Computed values

PBEsol run on RbAsCl3F in P1, -3% biaxial strain in the (001) plane finished: energy relative to the unstrained cell = 2.420 meV/atom, mean in-plane stress, positive in tension = -0.455 GPa
PET-OMat-S (machine-learned potential) run on Nb3Rh in Pm-3n, cubic, under uniaxial strain of -1% in the [110] direction finished: energy relative to the unstrained cell = 1.146 meV/atom, uniaxial stress, positive in tension = -2.139 GPa